Calculated properties

Calculations on InCd2Rh3 (P4/mmm) with PBEsol yield an E_f of -0.22 eV atom⁻¹.

With HSE06, we obtain for MoCo5 (Cmmm) (remark: doubtful: it relaxed to a cell whose proportions differ from the given one's by over 8%) an E_f of 0.09 eV atom⁻¹.